NaCaClBr₂ (space group Cmcm), neutral vacant Br site (VBr), periodic cell with 30 atoms by TASK → net spin magnetic moment per cell 1 μB, maximum atom-resolved spin moment 0.073 μB
alpha-MoO3 (space group Pnma), Au substituting for Mo, 12.5% Au by MVS → net spin magnetic moment per cell 1.022 μB, maximum atom-resolved spin moment 0.809 μB